Calculated properties

At the PBE level, Ca6As3BrCl2 (P31m) shows a mixing energy relative to Ca2AsCl and Ca2AsBr in the P3m1 structure of 1.894 meV/atom.
According to PBE, Ca6As3Br2Cl (P31m) has a mixing energy relative to Ca2AsCl and Ca2AsBr in the P3m1 structure of 1.800 meV/atom.